Computed values

4H-GeC [P63mc], -2% biaxial strain in the (0001) plane; DFT (r2SCAN); average volume per atom 11.5 A^3/atom